{"compound": "adsorption layer of CN on the (10-11) facet of epsilon-phase TaN with nitrogen termination", "system": "periodic surface cell of 1.12 square nanometres", "method": "r2SCAN+rVV10//rev-vdW-DF2", "remark": "not checked against measurements", "mean formation energy per adsorbate at 10.7 per nm², referenced to CH4(g), NH3(g) and H2(g) [eV]": 2.60}
{"compound": "H/NiSi(111) adlayer system with atomic H on the mixed Ni/Si termination", "system": "periodic surface cell of 1.16 square nanometres", "method": "RPBE//rev-vdW-DF2", "remark": "not checked against measurements; the surface itself rearranges", "adlayer formation energy per adsorbate at 10.4/nm², with gas-phase H2 as the reference state [eV]": -0.13, "adlayer formation energy per adsorbate at 23.3/nm², with gas-phase H2 as the reference state [eV]": 0.20}
{"compound": "O/Ir(211) adlayer system with atomic O", "system": "periodic surface cell of 1.09 square nanometres", "method": "optB88-vdW//rev-vdW-DF2", "adlayer formation energy per adsorbate at 0.9/nm², with gas-phase O2 as the reference state [eV]": -2.64, "adlayer formation energy per adsorbate at 3.7/nm², with gas-phase O2 as the reference state [eV]": -2.37, "adlayer formation energy per adsorbate at 5.5/nm², with gas-phase O2 as the reference state [eV]": -2.08, "adlayer formation energy per adsorbate at 7.3/nm², with gas-phase O2 as the reference state [eV]": -1.92, "adlayer formation energy per adsorbate at 9.1/nm², with gas-phase O2 as the reference state [eV]": -1.77, "adlayer formation energy per adsorbate at 11.0/nm², with gas-phase O2 as the reference state [eV]": -1.68}
{"compound": "CH3C(ads) on Rh(211)", "system": "periodic surface cell of 1.07 square nanometres", "method": "r2SCAN+rVV10//rev-vdW-DF2", "remark": "the slab's lower magnetic state isn't used", "adlayer formation energy per adsorbate at 9.4/nm², with gaseous CH4 and H2 as reference states [eV]": 1.54, "adlayer formation energy per adsorbate at 11.2/nm², with gaseous CH4 and H2 as reference states [eV]": 1.88}
{"compound": "Me-amd overlayer on the mixed Al/Sc-terminated (111) face of Al3Sc", "system": "2.03 nm² cell, Me-amd: N,N'-dimethylacetamidinate", "method": "optB88-vdW//rev-vdW-DF2", "remark": "not checked against measurements; a forced packing, past saturation", "mean formation energy per adsorbate at 4.4 per nm², referenced to CH4(g), NH3(g) and H2(g) [eV]": 3.70}
{"compound": "N(CH3)2* on Al-terminated θ-CuAl2(001)", "system": "periodic surface cell of 1.46 square nanometres", "method": "rev-vdW-DF2", "remark": "not checked against measurements; the surface itself rearranges; at best metastable in rev-vdW-DF2; may be far too high, as forms that rebuild the surface were set aside", "mean formation energy per adsorbate at 6.2 per nm², referenced to CH4(g), NH3(g) and H2(g) [eV]": 1.50}
{"compound": "adlayer of dmpd on Ru(0001)", "system": "1.02 nm² cell, dmpd: 2,4-dimethylpentadienyl", "method": "optB88-vdW//rev-vdW-DF2", "remark": "not checked against measurements", "adlayer formation energy per adsorbate at 1.0/nm², with gaseous CH4 and H2 as reference states [eV]": 4.18, "adlayer formation energy per adsorbate at 2.0/nm², with gaseous CH4 and H2 as reference states [eV]": 4.57, "adlayer formation energy per adsorbate at 2.9/nm², with gaseous CH4 and H2 as reference states [eV]": 5.37, "adlayer formation energy per adsorbate at 3.9/nm², with gaseous CH4 and H2 as reference states [eV]": 5.72}
{"compound": "CH3CH(CH2)CH3/IrAl(110), Al/Ir-terminated surface", "system": "periodic surface cell of 1.02 square nanometres", "method": "rev-vdW-DF2", "remark": "not checked against measurements; at best metastable in rev-vdW-DF2; a forced packing, past saturation", "adlayer formation energy per adsorbate at 7.8/nm², with gaseous CH4 and H2 as reference states [eV]": 4.78}
{"compound": "atomic F adlayer on Si-terminated hexagonal MoSi2(10-11)", "system": "periodic surface cell of 1.07 square nanometres", "method": "rev-vdW-DF2", "remark": "not checked against measurements; the surface itself rearranges; at best metastable in rev-vdW-DF2; may be far too high, as forms that rebuild the surface were set aside", "adlayer formation energy per adsorbate at 15.0/nm², with gas-phase F2 as the reference state [eV]": -3.92, "adlayer formation energy per adsorbate at 16.9/nm², with gas-phase F2 as the reference state [eV]": -3.86, "adlayer formation energy per adsorbate at 19.7/nm², with gas-phase F2 as the reference state [eV]": -3.78}
{"compound": "CH3O(ads) on Cu(111)", "system": "periodic surface cell of 0.9 square nanometres", "method": "r2SCAN+rVV10//rev-vdW-DF2", "remark": "a forced packing, past saturation", "mean formation energy per adsorbate at 12.2 per nm², referenced to CH4(g), H2O(g) and H2(g) [eV]": 1.75}
{"compound": "O/TiN(100) adlayer system with atomic O on the mixed N/Ti termination", "system": "periodic surface cell of 1.07 square nanometres", "method": "RPBE//rev-vdW-DF2", "remark": "not checked against measurements; the surface itself rearranges; may be far too high, as forms that rebuild the surface were set aside", "adlayer formation energy per adsorbate at 11.2/nm², with gas-phase O2 as the reference state [eV]": -1.63}
{"compound": "an adlayer of atomic C on Si-terminated C49-TiSi2(021) (axes a < c < b)", "system": "1.36 nm² cell", "method": "r2SCAN+rVV10//rev-vdW-DF2", "remark": "not checked against measurements; the surface itself rearranges; lies above a mixture of thinner and denser layers in rev-vdW-DF2", "adlayer formation energy per adsorbate at 8.1/nm², with gaseous CH4 and H2 as reference states [eV]": 2.03}
{"compound": "SiCl adlayer on Si-terminated CoSi2(111)", "system": "periodic surface cell of 1.12 square nanometres", "method": "RPBE//rev-vdW-DF2", "remark": "not checked against measurements", "mean formation energy per adsorbate at 0.9 per nm², referenced to SiH4(g), HCl(g) and H2(g) [eV]": -1.19, "mean formation energy per adsorbate at 5.4 per nm², referenced to SiH4(g), HCl(g) and H2(g) [eV]": -1.11, "mean formation energy per adsorbate at 8.1 per nm², referenced to SiH4(g), HCl(g) and H2(g) [eV]": -1.01, "mean formation energy per adsorbate at 9.9 per nm², referenced to SiH4(g), HCl(g) and H2(g) [eV]": -0.46}
{"compound": "CH3CH(CH2)CH3 adlayer on Al-terminated RuAl(100)", "system": "periodic surface cell of 1.07 square nanometres", "method": "r2SCAN+rVV10//rev-vdW-DF2", "remark": "not checked against measurements", "adlayer formation energy per adsorbate at 0.9/nm², with gaseous CH4 and H2 as reference states [eV]": 2.22, "adlayer formation energy per adsorbate at 1.9/nm², with gaseous CH4 and H2 as reference states [eV]": 2.18, "adlayer formation energy per adsorbate at 2.8/nm², with gaseous CH4 and H2 as reference states [eV]": 2.13, "adlayer formation energy per adsorbate at 3.7/nm², with gaseous CH4 and H2 as reference states [eV]": 2.16, "adlayer formation energy per adsorbate at 4.7/nm², with gaseous CH4 and H2 as reference states [eV]": 2.41, "adlayer formation energy per adsorbate at 5.6/nm², with gaseous CH4 and H2 as reference states [eV]": 2.80}
{"compound": "C2H5(ads) on W(110)", "system": "periodic surface cell of 1.14 square nanometres", "method": "rev-vdW-DF2", "adlayer formation energy per adsorbate at 0.9/nm², with gaseous CH4 and H2 as reference states [eV]": 0.39, "adlayer formation energy per adsorbate at 2.6/nm², with gaseous CH4 and H2 as reference states [eV]": 0.44, "adlayer formation energy per adsorbate at 3.5/nm², with gaseous CH4 and H2 as reference states [eV]": 0.49, "adlayer formation energy per adsorbate at 5.3/nm², with gaseous CH4 and H2 as reference states [eV]": 0.58, "adlayer formation energy per adsorbate at 6.1/nm², with gaseous CH4 and H2 as reference states [eV]": 0.77, "adlayer formation energy per adsorbate at 7.9/nm², with gaseous CH4 and H2 as reference states [eV]": 1.08}
{"compound": "adlayer of atomic Si on Si-terminated tetragonal WSi2(112)", "system": "periodic surface cell of 1.24 square nanometres", "method": "RPBE//rev-vdW-DF2", "remark": "not checked against measurements; at best metastable in rev-vdW-DF2", "adlayer formation energy per adsorbate at 19.3/nm², with gaseous SiH4 and H2 as reference states [eV]": 0.36}
{"compound": "an adlayer of BH on Ni(111)", "system": "0.85 nm² cell", "method": "rev-vdW-DF2", "remark": "not checked against measurements; lies above a mixture of thinner and denser layers in rev-vdW-DF2", "adlayer formation energy per adsorbate at 16.5/nm², with gaseous BH3 and H2 as reference states [eV]": -1.40}
{"compound": "an adlayer of atomic Ti on Al-terminated Al3Ti(110)", "system": "1.4 nm² cell", "method": "optB88-vdW//rev-vdW-DF2", "remark": "not checked against measurements", "integral formation energy per adsorbate at 0.7 nm⁻², Ti(s) reference [eV]": 0.79}
{"compound": "adsorbed layer of CHC on Si-terminated MnP-type RhSi(011), indexed with b < a < c", "system": "periodic surface cell of 1.58 square nanometres", "method": "RPBE//rev-vdW-DF2", "remark": "not checked against measurements; the surface itself rearranges", "adlayer formation energy per adsorbate at 6.3/nm², with gaseous CH4 and H2 as reference states [eV]": 4.31, "adlayer formation energy per adsorbate at 10.7/nm², with gaseous CH4 and H2 as reference states [eV]": 4.66}
{"compound": "layer of adsorbed C5H5 on a Mo(321) slab", "system": "periodic surface cell of 1.67 square nanometres", "method": "rev-vdW-DF2", "remark": "not checked against measurements", "adlayer formation energy per adsorbate at 4.2/nm², with gaseous CH4 and H2 as reference states [eV]": 4.13}
{"compound": "overlayer of N(CH3)2 on Si-terminated TiSi(210) (b < c < a setting)", "system": "periodic surface cell of 0.97 square nanometres", "method": "r2SCAN+rVV10//rev-vdW-DF2", "remark": "not checked against measurements", "mean formation energy per adsorbate at 1.0 per nm², referenced to CH4(g), NH3(g) and H2(g) [eV]": 1.27, "mean formation energy per adsorbate at 2.1 per nm², referenced to CH4(g), NH3(g) and H2(g) [eV]": 1.32, "mean formation energy per adsorbate at 3.1 per nm², referenced to CH4(g), NH3(g) and H2(g) [eV]": 1.35, "mean formation energy per adsorbate at 4.1 per nm², referenced to CH4(g), NH3(g) and H2(g) [eV]": 1.40, "mean formation energy per adsorbate at 5.1 per nm², referenced to CH4(g), NH3(g) and H2(g) [eV]": 1.55, "mean formation energy per adsorbate at 6.2 per nm², referenced to CH4(g), NH3(g) and H2(g) [eV]": 1.93}
{"compound": "adsorbed NH on Si-terminated PtSi(011), with lattice axes ordered b < a < c", "system": "periodic surface cell of 1.58 square nanometres", "method": "RPBE//rev-vdW-DF2", "remark": "not checked against measurements; the surface itself rearranges; at best metastable in rev-vdW-DF2; lies above a mixture of thinner and denser layers in rev-vdW-DF2", "adlayer formation energy per adsorbate at 11.4/nm², with gaseous NH3 and H2 as reference states [eV]": 0.95, "adlayer formation energy per adsorbate at 12.0/nm², with gaseous NH3 and H2 as reference states [eV]": 0.94}
{"compound": "adlayer of HfCp on Si-terminated HfSi(210) (axes b < c < a)", "system": "periodic surface cell of 1.07 square nanometres", "method": "rev-vdW-DF2", "remark": "not checked against measurements; a forced packing, past saturation", "mean energy of formation per adsorbate from Hf(s), CH4(g) and H2(g) at 5.6 per nm² [eV]": 5.34}
{"compound": "CH3C(ads) on Co(0001)", "system": "periodic surface cell of 0.85 square nanometres", "method": "optB88-vdW//rev-vdW-DF2", "remark": "not checked against measurements; a forced packing, past saturation", "adlayer formation energy per adsorbate at 11.8/nm², with gaseous CH4 and H2 as reference states [eV]": 2.08, "adlayer formation energy per adsorbate at 12.9/nm², with gaseous CH4 and H2 as reference states [eV]": 2.62}
{"compound": "adlayer of CoCp on Co/Si-terminated CoSi(100)", "system": "periodic surface cell of 1.56 square nanometres", "method": "rev-vdW-DF2", "remark": "not checked against measurements; the program warned about an electronic state", "mean energy of formation per adsorbate from Co(s), CH4(g) and H2(g) at 1.3 per nm² [eV]": 4.28, "mean energy of formation per adsorbate from Co(s), CH4(g) and H2(g) at 4.5 per nm² [eV]": 5.32}
{"compound": "OH adsorbed on Ni-terminated δ-Ni2Si(100) (axes b < a < c)", "system": "periodic surface cell of 1.05 square nanometres", "method": "r2SCAN+rVV10//rev-vdW-DF2", "remark": "not checked against measurements; the surface itself rearranges; at best metastable in rev-vdW-DF2", "adlayer formation energy per adsorbate at 12.4/nm², with gaseous H2O and H2 as reference states [eV]": -0.44}
{"compound": "adsorbed CHC on Si-terminated IrSi(011), with lattice axes ordered b < a < c", "system": "periodic surface cell of 1.57 square nanometres", "method": "rev-vdW-DF2", "remark": "not checked against measurements; the surface itself rearranges; a forced packing, past saturation", "adlayer formation energy per adsorbate at 12.7/nm², with gaseous CH4 and H2 as reference states [eV]": 4.23}
{"compound": "Cl/RhAl(110) adlayer system with atomic Cl on the mixed Al/Rh termination", "system": "periodic surface cell of 1.01 square nanometres", "method": "optB88-vdW//rev-vdW-DF2", "remark": "not checked against measurements", "adlayer formation energy per adsorbate at 1.0/nm², with gas-phase Cl2 as the reference state [eV]": -2.14, "adlayer formation energy per adsorbate at 3.0/nm², with gas-phase Cl2 as the reference state [eV]": -2.16, "adlayer formation energy per adsorbate at 4.0/nm², with gas-phase Cl2 as the reference state [eV]": -2.19, "adlayer formation energy per adsorbate at 5.9/nm², with gas-phase Cl2 as the reference state [eV]": -2.10, "adlayer formation energy per adsorbate at 6.9/nm², with gas-phase Cl2 as the reference state [eV]": -2.02, "adlayer formation energy per adsorbate at 7.9/nm², with gas-phase Cl2 as the reference state [eV]": -2.00}
{"compound": "CH3C adlayer on Al-terminated Al3Ta(110)", "system": "periodic surface cell of 1.4 square nanometres", "method": "r2SCAN+rVV10//rev-vdW-DF2", "remark": "not checked against measurements; the surface itself rearranges; lies above a mixture of thinner and denser layers in rev-vdW-DF2; may be too high, as it was run without spin", "adlayer formation energy per adsorbate at 8.6/nm², with gaseous CH4 and H2 as reference states [eV]": 2.82}
{"compound": "Ni adlayer on the Si-terminated NiSi2(111) surface", "system": "periodic surface cell of 1.15 square nanometres", "method": "rev-vdW-DF2", "remark": "not checked against measurements; lies above a mixture of thinner and denser layers in rev-vdW-DF2", "integral formation energy per adsorbate at 5.2 nm⁻², Ni(s) reference [eV]": -0.20}
{"compound": "SiH adlayer on Si-terminated Mo5Si3(110)", "system": "periodic surface cell of 1.01 square nanometres", "method": "rev-vdW-DF2", "remark": "not checked against measurements", "adlayer formation energy per adsorbate at 1.0/nm², with gaseous SiH4 and H2 as reference states [eV]": -0.55, "adlayer formation energy per adsorbate at 6.0/nm², with gaseous SiH4 and H2 as reference states [eV]": -0.53, "adlayer formation energy per adsorbate at 8.0/nm², with gaseous SiH4 and H2 as reference states [eV]": -0.46, "adlayer formation energy per adsorbate at 9.9/nm², with gaseous SiH4 and H2 as reference states [eV]": -0.37, "adlayer formation energy per adsorbate at 10.9/nm², with gaseous SiH4 and H2 as reference states [eV]": -0.33, "adlayer formation energy per adsorbate at 11.9/nm², with gaseous SiH4 and H2 as reference states [eV]": -0.25}
{"compound": "I-adsorbed γ-TiAl(110), Al-terminated", "system": "periodic surface cell of 1.37 square nanometres", "method": "optB88-vdW//rev-vdW-DF2", "remark": "not checked against measurements; the surface itself rearranges", "adlayer formation energy per adsorbate at 4.4/nm², with gas-phase I2 as the reference state [eV]": -1.52, "adlayer formation energy per adsorbate at 5.1/nm², with gas-phase I2 as the reference state [eV]": -1.51, "adlayer formation energy per adsorbate at 6.6/nm², with gas-phase I2 as the reference state [eV]": -1.54, "adlayer formation energy per adsorbate at 7.3/nm², with gas-phase I2 as the reference state [eV]": -1.47}